DFT results

Q: What does MACE-MPA-0 (machine-learned potential) give for Hg5Mg3S7Se (space group P3m1, #156)?
A: The lowest zone-centre optic mode frequency (negative when imaginary) is 15.05 cm^-1.

In experiments on unstrained AlN (P63mc), the electronic permittivity is 4.6. In experiments on unstrained AlN (wurtzite, P63mc), the refractive index is 2.15 (300 K, infrared).
Q: What does DFT-PBEsol give for wurtzite AlN (space group P63mc) (+1% uniaxial strain along [0001])?
A: The lowest zone-centre optic mode frequency (negative when imaginary) is 231.9 cm^-1, the average electronic part of the relative permittivity is 4.597, the mean long-wavelength refractive index is 2.144 and the refractive index difference n_e − n_o is 0.057.

Task: estimate the MACE-MPA-0 (machine-learned potential) result for Sr2ZrHfO6 (space group Amm2).
Answer: lowest zone-centre optic mode frequency (negative when imaginary) 18.59 cm^-1

Experiment gives TiO2 (rutile, P42/mnm) at ambient pressure an electronic permittivity of 7.37 (weighted mean over directions) and a refractive index of 2.584 (at 618 nm).
Task: estimate the DFT-PBE result for rutile TiO2 (space group P42/mnm) (at 2.5 GPa).
Answer: lowest zone-centre optic mode frequency (negative when imaginary) -40.88 cm^-1, average electronic part of the relative permittivity 7.914 and mean long-wavelength refractive index 2.813

Q: What does SevenNet-0 (machine-learned potential) give for TiHfSn2O6 (space group I4mm, #107)?
A: The lowest zone-centre optic mode frequency (negative when imaginary) is -51.42 cm^-1.

In the lab, ZrBaO3 (Pm-3m) shows an electronic permittivity of 4.
Task: estimate the DFT-PBE result for cubic ZrBaO3 (space group Pm-3m, #221) (starting from the R3m structure).
Answer: lowest zone-centre optic mode frequency (negative when imaginary) 97.65 cm^-1, average electronic part of the relative permittivity 4.877, mean long-wavelength refractive index 2.208 and refractive index difference n_e − n_o 0.000

Task: estimate the DFT-PBEsol result for Au2Pb (space group Fd-3m) (+1.6% biaxial strain in the (001) plane).
Answer: lowest zone-centre optic mode frequency (negative when imaginary) -27.03 cm^-1

Task: estimate the vdW-DF-C09 result for SrB6 (space group Pm-3m, #221) (uniaxially strained by -2.4% along [110], zero transverse strain).
Answer: lowest zone-centre optic mode frequency (negative when imaginary) 166.4 cm^-1